Si₃C₂ (R3m, #160), -4.5% biaxial strain in the (0001) plane by LDA → average DOS within approximately ±0.2 eV of the Fermi level 0.126 states/eV per atom
ordered Hf₀.₇₅Ti₀.₂₅N (Pm3̄m, #221), +3% biaxial strain in the (001) plane by optB88-vdW → average DOS within approximately ±0.2 eV of the Fermi level 0.411 states/eV per atom